trigonal La3N2S [P-3m1] | DFT (PBEsol) | c33 186.0 GPa | c44 70.09 GPa | polycrystalline Poisson's ratio ν (Hill average) 0.283 | speed of sound (longitudinal, polycrystalline) 5.396 km/s | isotropic aggregate VS 2.969 km/s | θD from the mean sound velocity 362.6 K
tetragonal PdAl4Si(110) slab [I41/amd], 6.3-Å-thick slab | HSE06 hybrid DFT (remark: doubtful: it includes the strain energy of another functional's geometry) | surface energy γ 1.15 J m-2
cubic Ti2CrIr [Fm-3m], vanadium substitutional on Cr, dopant: V, 25% | DFT (PBEsol) | density of states within about 0.4 eV of the Fermi energy 0.975 states/eV per atom | electron spin polarization in an energy window around EF 2.58 % | net spin magnetization integrated over the cell 0.424 Bohr magnetons | largest single-site spin moment (m_max) 0.886 Bohr magnetons
phenacite-type Ge3N4, Au(Ge), substituted fraction x = 1/18 | HSE06 hybrid DFT | calculated maximum bandgap in the neighbourhood of the Fermi energy 1.342 eV | calculated occupied-unoccupied gap 1.342 eV | net spin magnetization integrated over the cell 1 Bohr magnetons | largest single-site spin moment (m_max) 0.359 Bohr magnetons